DFT results

When MnFeC2O6 [R-3] is calculated with PET-OMat-S (machine-learned potential), the average volume per atom is 10.5 Å3/atom.